Calculated properties

crystal, space group, system, functional, remark, result
amorphous In-Ga-Zn oxide (In:Ga:Zn = 2:1:3), -, "O atom (bonded to 2 In and 1 Ga; 3.17 Å from the defect) at an O vacancy holding one H (charge -1; as H on metal; the missing O was bonded to 2 In, 1 Ga and 1 Zn; nearest metals In at 1.8 Å, In at 2.2 Å, Ga at 2.4 Å, Zn at 2.8 Å and Zn at 3.4 Å)", HSE06 on r2SCAN geometries, "such values missed their lab check; a learned potential made the glass; it may ionize in a larger cell; metals trap two of the electrons, and in HSE06 such forms are almost never as stable as charge +1; includes a lasting rearrangement of the glass", quadrupole coupling C_Q of ¹⁷O 5.31 MHz
ZnO, -, "(V_O + Cu_Zn) complex, charge 0, spin 1/2, about Cs symmetry, nucleus: O with 1 Cu at 1.95 Å and 3 Zn at 1.97 to 2.00 Å, 1.95 Å from the atom with the most spin, mean of 2 alike", DD-PBE0 on HSE06 geometries, this charge is never the stable one, isotropic ¹⁷O hyperfine coupling a -13.8 MHz; axial ¹⁷O hyperfine coupling b (A∥ = a + 2b) -9.71 MHz; quadrupole coupling eQVzz/h of ¹⁷O -1.04 MHz; net spin on the atom (in its Voronoi cell) 0.052 electrons
gaseous MgH(OH), -, name: hydrido(hydroxo)magnesium, binary-encounter-Bethe (BEB) theory on G0W0 levels//ωB97X-D3(BJ), not checked against measurements, "electron-impact ionization rate coefficient (Maxwellian electrons, kT = 2 eV) 2e-16 m³/s; electron-impact ionization rate coefficient (Maxwellian electrons, kT = 3 eV) 1.6e-15 m³/s; electron-impact ionization rate coefficient (Maxwellian electrons, kT = 5 eV) 9.8e-15 m³/s; electron-impact ionization rate coefficient (Maxwellian electrons, kT = 10 eV) 4.5e-14 m³/s"
GaN, -, "(V_N + In_Ga) complex, charge 0, spin 1/2, about Cs symmetry, nucleus: Ga with 3 N at 1.95 Å, with the most spin", HSE06, the isotropic part lacks core polarization, isotropic ⁶⁹Ga hyperfine coupling a 1245 MHz; axial ⁶⁹Ga hyperfine coupling b (A∥ = a + 2b) 57.0 MHz
a bilayer of GaSe-type Ga2SeTe (Te-Ga-Ga-Se from the bottom) on SnSe2 with its upper layer shifted 7/12 of the cell's long diagonal from AbC CbbC stacking, -, "sites lettered from the bottom, anions in capitals, strained to a common lattice, AbC AccA is at 1/3", r2SCAN+rVV10, "not checked against measurements; rough, as the gap is nearly or fully closed", energy relative to AbC AccA stacking 21.16 meV per unit cell; interlayer spacing between the facing atomic planes 3.453 Å; electrostatic potential step (vacuum above minus below) -123.1 mV
clean Ag(111), -, "ordered monolayer of the alkyne C20H38 (R-C≡CH → RCC* + ½ H2, R = octadecyl)", r2SCAN+rVV10 on rev-vdW-DF2 geometries, "not checked against measurements; a small difference, which magnifies errors", "reaction energy per added molecule (on going from 3.97 to 4.63 per nm², negative if favourable) -1.9 eV; reaction energy per added molecule (on going from 4.63 to 5.56 per nm², negative if favourable) -1.6 eV"
rhombohedral LaAlO3, R-3c, Ta on Al's site, HSE06, -, "distance from the Ta atom to its nearest neighbour, O (charge +2) 1.95 Å; displacement of the Ta atom from the lattice site (charge +2) 0.00 Å; distance from the Ta atom to its nearest neighbour, O (charge +1) 1.99 Å; displacement of the Ta atom from the lattice site (charge +1) 0.00 Å; distance from the Ta atom to its nearest neighbour, O (charge 0) 2.02 Å; displacement of the Ta atom from the lattice site (charge 0) 0.00 Å"
an N vacancy near the interface of Si3N4 on the polar faces of GaN, -, "1.8 Å into the amorphous Si3N4 from interface 2, the N face, (000-1), of GaN against Si3N4, at a site bonded to 3 Si", HISS, one site in one model; shallow levels aren't counted, stable charge with the Fermi level at the VBM of GaN 3 e; stable charge with the Fermi level at the CBM of GaN -1 e